r2SCAN run on ordered CoVSe₁.₅S₁.₅ (space group No. 2), superlattice period 2 + 2 finished: mean bond length at the Se site for 3-fold coordination = 2.424 angstrom
PBEsol run on Ta2Te2Se3S3 (space group Pm), 1 + 1 superlattice finished: mean bond length at the Se site for 3-fold coordination = 2.648 angstrom, mean bond length at the S site for 3-fold coordination = 2.585 angstrom